DFT results

crystal & system & method & remark & ¹⁷O quadrupole coupling C_Q (eQV_zz/h) [MHz] \\
\hline
amorphous InGaZnO4 & O atom (bonded to 1 In, 1 Ga and 1 Zn; 3.30 Å from the defect) at interstitial H (charge -1; as H on metal; nearest metals Zn at 1.7 Å, Zn at 1.7 Å, Zn at 2.6 Å, Zn at 2.8 Å and Zn at 3.3 Å) & LAK on r2SCAN geometries & such values missed their lab check; a learned potential made the glass; usually not the lowest form at this charge; includes a lasting rearrangement of the glass & 4.70 \\